Crystal & Theory & Remark & Result \\
\hline
P-6m2 WC(10-10) on Fm-3m NaI(100) & r2SCAN+rVV10 with HSE06 band edges & this method failed a lab check: a barrier's change between two metals on one substrate & n-type Schottky barrier height 3.47 eV; p-type Schottky barrier height 1.00 eV \\
cubic Pd (111) on a rhombohedral GaGeTe (0001) substrate & r2SCAN+rVV10 & - & shortest interfacial contact distance 2.54 Å; interface dipole Δ 0.96 eV \\
trigonal CaMg2As2 (10-11) on a tetragonal CdSiAs2 (110) substrate & r2SCAN+rVV10 & - & work of separation 0.47 J m⁻²; shortest interfacial contact distance 2.51 Å; interface dipole Δ -1.26 eV \\
junction between (10-10)-oriented TaSi2 and (001)-oriented Si & r2SCAN & an idealized interface; this method failed its lab check & Schottky barrier height for electrons, φBn 0.43 eV; p-type SBH 0.35 eV \\
B-terminated TiB2 (0001) (aluminium diboride structure) with a La (111) overlayer & r2SCAN+rVV10 & - & work of separation 4.33 J m⁻²; effective work of adhesion min(W_sep, 2γ_metal) 1.70 J m⁻²; angle of contact 0 °; film–substrate separation 2.27 Å \\
I-42d ZnSnAs2(110) on P-4m2 AlInP2(112) [zincblende (110)], fit 3 & r2SCAN+rVV10 with HSE06 band edges & not checked against measurements & valence band offset of ZnSnAs2 with respect to AlInP2 0.78 eV; conduction band offset of ZnSnAs2 with respect to AlInP2 -0.76 eV \\
Ni5Ga3 on SiGe(001) & r2SCAN with HSE06 band edges & this method failed its lab check & n-type Schottky barrier height 0.69 eV; p-type Schottky barrier height 0.35 eV \\
orthorhombic BaPdS2 (110) on a tetragonal CuInTe2 (103) substrate & r2SCAN+rVV10 & - & work of separation 0.59 J m⁻²; shortest interfacial contact distance 2.21 Å; interface dipole Δ -1.59 eV \\
orthorhombic KAuO2 (011) grown on tetragonal La2O2Te (101) & r2SCAN+rVV10 with HSE06 band edges & - & valence band offset of KAuO2 with respect to La2O2Te -2.22 eV; conduction band offset of KAuO2 with respect to La2O2Te -1.94 eV \\
cubic Fe (111) on a hexagonal Ti2AlN (0001) substrate & r2SCAN+rVV10 & - & work of separation 4.33 J m⁻²; shortest interfacial contact distance 2.25 Å; V_CPD -1.03 eV \\
R-3c Ni3C(01-12) on Pnna BiNbO4(110) & r2SCAN+rVV10 & this method failed a lab check: work of separation & work of separation 1.68 J m⁻² \\
La3Cr/a-Al2O3 & r2SCAN & a learned potential made the glass; this method failed a lab check: effective work function on HfO₂ & effective work function 3.411 eV \\
ZrVSi on Si(110) & r2SCAN with HSE06 band edges & this method failed its lab check & n-type Schottky barrier height 0.29 eV; p-type Schottky barrier height 0.83 eV \\
tetragonal MgGeP2 (001) grown on cubic Ge (100) & r2SCAN+rVV10 & this method missed its lab check & valence band offset of MgGeP2 with respect to Ge -0.91 eV; conduction band offset of MgGeP2 with respect to Ge 0.41 eV \\
cubic InP (110) grown on cubic Cs2PbCl6 (110) & r2SCAN+rVV10 with HSE06 band edges & - & valence band offset of InP with respect to Cs2PbCl6 2.14 eV; conduction band offset of InP with respect to Cs2PbCl6 1.10 eV \\
trigonal HfSe2 (0001) on an orthorhombic V2MoO8 (010) substrate & r2SCAN+rVV10 & - & work of separation 0.29 J m⁻²; shortest interfacial contact distance 3.11 Å; interface dipole Δ -0.71 eV \\